Simulation summary

Within the DFT code (rVV10), ATS-type SiO2 with 0 NH bridges is found to have a static dielectric constant εs of 3.18, a H2O binding strength of 33.4 kJ/mol and a density of 1.68 g/cm3. ATS-type SiGeO4 with 12 CH2 bridges was studied in the DFT code (rVV10), where its static dielectric constant εs equals 3.71, its H2O binding strength equals 49.4 kJ/mol and its density equals 1.89 g/cm3. Within PBE perturbation theory for the electronic part and Born charges, with r²SCAN-D4 force constants, TON-type SiGeO4 with 0 CF2 bridges is found to have a static dielectric constant εs of 3.99. TON-framework SiO2 containing 2 –CF2– bridges was studied in PBE-D3, where its static dielectric constant εs equals 3.70, its H2O binding strength equals 34.3 kJ/mol and its density equals 2.03 g/cm3.